According to harmonic transition-state theory on RPBE//rev-vdW-DF2, the dissociation of adsorbed CH3CH(CH3)OH into adsorbed CH3C(CH3)OH and H on PF3-precovered Ru(0001) (2.9 PF3 per nm²) (surface cell area 1.02 nm²) (remark: any barrier to entering the layer is left out; may be too fast, as any rise to the separated fragments isn't counted) has a log10 of the reactive sticking coefficient at 300 °C, neglecting site blocking by the layer of -14.6. According to harmonic transition-state theory on RPBE//rev-vdW-DF2, the reaction CH3CH2I* → C2H5* + I* on Mo(110) precovered with 5.3 Br per nm² (1.12 nm² cell) (remark: the layer rearranges into a higher form than its reference, and a lower one may exist; any barrier to entering the layer is left out) has a log10 of the reactive sticking coefficient at 300 °C, neglecting site blocking by the layer of -10.5. At the harmonic transition-state theory on r²SCAN+rVV10//rev-vdW-DF2 level, the reaction Co(iPr-dad)2* → Co(CH3CH(CH3)NCHCNCH(CH3)CH3)(iPr-dad)* + H* on Co/Si-terminated CoSi(100) precovered with 10.2 H per nm² (1.56 nm² cell, iPr-dad: 1,4-diisopropyl-1,4-diazabutadiene) (remark: the same calculation in rev-vdW-DF2 missed its lab check on clean surfaces' barriers; any barrier to entering the layer is left out; the slab's lower magnetic state isn't used; may be too fast, as any rise to the separated fragments isn't counted) shows a log10 of the reactive sticking coefficient at 300 °C, neglecting site blocking by the layer of -13.2. At the harmonic transition-state theory on r²SCAN+rVV10//rev-vdW-DF2 level, the reaction AlH3(N(CH3)3)* → AlH2(N(CH3)3)* + H* on Al/Sc-terminated Al3Sc(111) precovered with 2.5 (MeCp) per nm² (surface cell area 2.03 nm²) (remark: the same calculation in rev-vdW-DF2 missed its lab check on clean surfaces' barriers; the surface itself rearranges; may include a further rebuilding of the surface; may be too fast, as any rise to the separated fragments isn't counted) shows a log10 of the reactive sticking coefficient at 300 °C, neglecting site blocking by the layer of 0.0. According to harmonic transition-state theory on optB88-vdW//rev-vdW-DF2, the reaction SiH3N(CH3)2* → N(CH3)2* + SiH3* on Si-terminated PtSi(011) (axes b < a < c) precovered with 3.8 PF3 per nm² (surface cell area 1.58 nm²) (remark: the same calculation in rev-vdW-DF2 missed its lab check on clean surfaces' barriers; the barrier may be far too high, as the path may not begin at the reactant's lowest pose; counts from the reactant's rearranged layer; the top may be too high, as its layer is in a higher form than the reactant's; any barrier to entering the layer is left out; may be too fast, as any rise to the separated fragments isn't counted) has a log10 of the reactive sticking coefficient at 300 °C, neglecting site blocking by the layer of -4.2. At the harmonic transition-state theory on optB88-vdW//rev-vdW-DF2 level, the reaction NiCl2* → NiCl* + Cl* on Ni-terminated δ-Ni2Si(100) (axes b < a < c) precovered with 5.7 Cl per nm² (surface cell area 1.05 nm²) (remark: the same calculation in rev-vdW-DF2 missed its lab check on clean surfaces' barriers; the saddle has no imaginary mode on a rigid slab) shows a log10 of the reactive sticking coefficient at 300 °C, neglecting site blocking by the layer of 0.0. At the harmonic transition-state theory on rev-vdW-DF2 level, the reaction CH3OH* → CH3O* + H* on Ir(111) precovered with 1.9 (MeCp) per nm² (1.61 nm² cell) (remark: this method missed its lab check on clean surfaces' barriers; any barrier to entering the layer is left out) shows a log10 of the reactive sticking coefficient at 300 °C, neglecting site blocking by the layer of -3.5. At the harmonic transition-state theory on r²SCAN+rVV10//rev-vdW-DF2 level, the reaction Al(EtCp)(CH3)2* → Al(EtCp)(CH3)* + CH3* on Al-terminated Ni2Al3(10-11) (remark: the same calculation in rev-vdW-DF2 missed its lab check on barriers; the saddle has no imaginary mode on a rigid slab; the saddle is mainly another motion than the bond's breaking; further bonds break past the saddle) shows a log10 of the reactive sticking probability at 300 °C of 0.0. At the harmonic transition-state theory on RPBE//rev-vdW-DF2 level, the reaction Ni(CH2CHCH2)(Cp)* → Ni(cyclo[CCHCHCHCH])(CH2CHCH2)* + H* on Si-terminated NiSi2(111) precovered with 5.2 CH3 per nm² (surface cell area 1.15 nm²) (remark: only an estimate, as no saddle converged; may be too fast, as any rise to the separated fragments isn't counted) shows a log10 of the reactive sticking coefficient at 300 °C, neglecting site blocking by the layer of -25.4. According to harmonic transition-state theory on rev-vdW-DF2, the reaction Rh(EtCp)(chd)* → Rh(chd)* + (EtCp)* on Rh(111) precovered with 1.3 (EtCp) per nm² (1.57 nm² cell, chd: 1,3-cyclohexadiene) (remark: this method missed its lab check on clean surfaces' barriers; the path may rise further; any barrier to entering the layer is left out; only an estimate, as no saddle converged; may be too fast, as any rise to the separated fragments isn't counted) has a log10 of the reactive sticking coefficient at 300 °C, neglecting site blocking by the layer of 0.0. According to harmonic transition-state theory on RPBE//rev-vdW-DF2, the reaction Co(EtCp)2* → Co(EtCp)* + (EtCp)* on Si-terminated CoSi2(111) precovered with 4.7 I per nm² (surface cell area 1.49 nm²) (remark: DFT didn't follow the whole path; may be too fast, as any rise to the separated fragments isn't counted) has a log10 of the reactive sticking coefficient at 300 °C, neglecting site blocking by the layer of -31.4. At the harmonic transition-state theory on RPBE//rev-vdW-DF2 level, the reaction AlH3(N(CH3)3)* → AlH2(N(CH3)3)* + H* on Al-terminated Al3Ta(110) precovered with 5.7 I per nm² (surface cell area 1.4 nm²) (remark: the layer rearranges into a higher form than its reference, and a lower one may exist; any barrier to entering the layer is left out; may be too fast, as any rise to the separated fragments isn't counted) shows a log10 of the reactive sticking coefficient at 300 °C, neglecting site blocking by the layer of -6.3. At the harmonic transition-state theory on rev-vdW-DF2 level, TaI5(a) → TaI4(a) + I(a) on Si-terminated TaSi2(10-12) predosed to a coverage of 7.9 Cl atoms/nm² (surface cell area 1.53 nm²) (remark: this method missed its lab check on clean surfaces' barriers; the surface itself rearranges; counts from the reactant's rearranged layer; the top may be too high, as its layer is in a higher form than the reactant's; may include a further rebuilding of the surface; any barrier to entering the layer is left out; only an estimate, as no saddle converged; may be too fast, as any rise to the separated fragments isn't counted) shows a log10 of the reactive sticking coefficient at 300 °C, neglecting site blocking by the layer of -8.0.